Computed values

| compound | symmetry | method | result |
|---|---|---|---|
| La2O15Si6 | R-3c | HSE06 | calculated least direct gap 6.95 eV |
| GeLaLiSe4 | Ama2 | HSE06 | calculated least direct gap 2.10 eV |
| Na3NbO14P3Sb | Cc | BEEF-vdW | calculated least direct gap 1.93 eV; calculated band gap with spin-orbit coupling 1.93 eV |
| SiP2OF2 | P1 | HSE06 | calculated least direct gap 1.20 eV |